Computed values

blue gold (AuIn2), (311) slab, 9.9 Å film
functional: GGA-PBEsol
surface energy per unit area: 0.86 J m⁻²

bismuth monobromide (BiBr) [P-1], Bi-site Sn (site 3 of 4), 1 in 16
functional: r²SCAN
total spin magnetic moment of the cell: 1 Bohr magnetons
max. atomic spin moment ms: 0.276 Bohr magnetons

intermetallic PtAu2 [I4/mmm], Pt-site Ni, 1 in 9
functional: mTASK
D(E) averaged from about 0.4 eV below to about 0.4 eV above EF: 0.487 states/eV per atom

Mn2AlSi (manganese aluminum silicide) [I4/mmm], (100) slab, 3.7 Å film
functional: GGA-PBEsol
magnetization M: 1.28 Bohr magnetons per atom

intermetallic Sr3Cu2Sn4 [C2/m]
functional: vdW-DF-cx
remark: doubtful: it includes the strain energy of another functional's geometry
E_f: -0.51 eV/atom

LaRh6Se8 (lanthanum rhodium selenide) [R-3], Se-site B (3-fold site), 1 in 16
functional: HSE06
remark: doubtful: it includes the strain energy of another functional's geometry
substitution energy: 2.30 eV

GeSSe [P2_1/c]
functional: PET-OMat-S+D3(BJ) (machine-learned potential)
bulk elastic modulus: 18 GPa

In5P3S3 [Pm], In-site Tl (next to 1 P and 3 S), 1 in 15
functional: LDA
remark: doubtful: it includes the strain energy of another functional's geometry
substitution energy: 1.09 eV

Sc2Zr2Se5S [Pm]
functional: r²SCAN
D(E) averaged from about 0.4 eV below to about 0.4 eV above EF: 0.278 states/eV per atom
G_VRH: 36.64 GPa
Hill Young's modulus EH: 87.48 GPa
ΔE_mix vs. P-6c2 ScZrSe3 and P-6c2 ScZrS3: 2.808 meV per atom
Poisson's ratio (Voigt–Reuss–Hill average): 0.194
polycrystalline P-wave velocity: 4.461 km/s

RbTaSBr4 [C2], neutral native Rb interstitial, 28-atom cell
functional: r2SCAN+D3(BJ)
total spin magnetic moment of the cell: 1 Bohr magnetons
max. atomic spin moment ms: 0.281 Bohr magnetons

TaMo2B2 [P4/mbm]
functional: v2-sregTM
D(E) averaged from about 0.2 eV below to about 0.2 eV above EF: 0.469 states/eV per atom

K5AuI4 (potassium gold iodide) [I4/mmm], (110) slab, 13.9 Å film
functional: HSEsol
E_vac − E_VBM: 5.56 eV

SnSeTe [Pnma]
functional: GGA-PBEsol
D(E) averaged from about 0.4 eV below to about 0.4 eV above EF: 0.281 states/eV per atom

Sr2Cu3O5 (strontium copper oxide) [Cmmm]
functional: r2SCAN+SOC
D(E) averaged from about 0.4 eV below to about 0.4 eV above EF: 0.254 states/eV per atom

intermetallic MnFe2CoNi2 [P4/mmm], (110) slab, 3.4 Å film
functional: MACE-MPA-0 (machine-learned potential)
surface energy per unit area: 2.03 J m⁻²

ordered Zn0.5Cd0.5Se [Pmn2_1]
functional: B1WC
photon energy at which the absorption coefficient reaches 10 μm⁻¹: 3.177 eV
real refractive index (193 nm): 2.268
optical constant k at λ = 193 nm: 1.608

ScNb2Si2 (scandium niobium silicide) [P4/mbm], (100) slab, 10.3 Å film
functional: r²SCAN
average nearest-neighbor distance: 2.563 Å
extent of the slab's atomic coordinates along the surface normal: 8.883 Å
closest atom–atom distance: 2.427 Å

intermetallic SrLa2Ag [P4mm], (110) slab, 10.6 Å film
functional: HSE06
vacuum work function: 2.69 eV

intermetallic Fe3Pt2Ni3 [P4mm]
functional: r²SCAN
D(E) averaged from about 0.4 eV below to about 0.4 eV above EF: 0.698 states/eV per atom
spin polarisation near the Fermi level: -60.80 %
max. atomic spin moment ms: 3.260 Bohr magnetons

Zr5Sc3Si (zirconium scandium silicide) [Fmm2]
functional: r²SCAN
ρ_calc: 5.204 g/cm3
average nearest-neighbor distance: 3.028 Å
lattice parameter along the a axis: 4.203 Å
lattice parameter b: 13.64 Å
c-axis lattice parameter: 13.78 Å
average bond length from Sc to its 12 closest atoms: 3.173 Å

Nb2MoCrN4 (niobium molybdenum chromium nitride) [C2/m]
functional: r²SCAN
D(E) averaged from about 0.4 eV below to about 0.4 eV above EF: 0.191 states/eV per atom
max. atomic spin moment ms: 2.402 Bohr magnetons

Cs6OTe2 [P-3], Te-site I, 1 in 6
functional: r²SCAN
lattice parameter along the a axis: 8.226 Å
c-axis lattice parameter: 6.820 Å
mean dopant–neighbour distance over the 12 closest atoms: 4.209 Å
change in cell volume per atom: 2.702 %

wurtzite aluminum nitride
functional: HSE06
theoretical largest gap near EF: 5.615 eV
theoretical electronic gap between occupied and empty levels: 5.615 eV
experiment: band gap 6.2 eV (2H, direct)

Ba2TiSnO6 (barium titanium tin oxide) [Amm2], Ba-site Sr, 1 in 6
functional: r²SCAN
lattice parameter along the a axis: 8.045 Å
lattice parameter b: 5.774 Å
c-axis lattice parameter: 5.801 Å
mean dopant–neighbour distance over the 12 closest atoms: 2.849 Å
change in cell volume per atom: -1.066 %

ZrNb3O6 [R-3], Sc substituting for Zr, 1 in 4
functional: MS0
total spin magnetic moment of the cell: 0.999 Bohr magnetons
max. atomic spin moment ms: 0.183 Bohr magnetons

intermetallic Ru2Ir [P-3m1]
functional: r²SCAN
lattice parameter along the a axis: 2.718 Å
c-axis lattice parameter: 12.95 Å
ρ_calc: 15.81 g/cm3
average nearest-neighbor distance: 2.646 Å
closest atom–atom distance: 2.633 Å

intermetallic Ta8Rh2GaSn [P422]
functional: PET-OMAD-S (machine-learned potential)
E_f: -0.15 eV/atom

intermetallic SrCu [R-3m]
functional: LDA
D(E) averaged from about 0.2 eV below to about 0.2 eV above EF: 0.577 states/eV per atom

La2YGa3N6 [C2]
functional: HSE06
E_f: -1.02 eV/atom

trirutile MgBi2O6, Bi-site Na, 1 in 8
functional: r²SCAN
total spin magnetic moment of the cell: 4 Bohr magnetons
max. atomic spin moment ms: 0.801 Bohr magnetons

intermetallic Zr3Pt3ZnAl2, (010)-oriented slab, about 12 Å thick ({10-10} on the underlying hexagonal axes), with Cu for the outermost Pt
functional: GGA-PBEsol
D(E) averaged from about 0.2 eV below to about 0.2 eV above EF: 0.785 states/eV per atom

chalcopyrite silver aluminum disulfide [I-42d], Ag-site Ni, 1 in 8
functional: r²SCAN
lattice parameter along the a axis: 5.678 Å
c-axis lattice parameter: 10.32 Å
mean dopant–neighbour distance over the 4 closest atoms: 2.352 Å
change in cell volume per atom: -2.074 %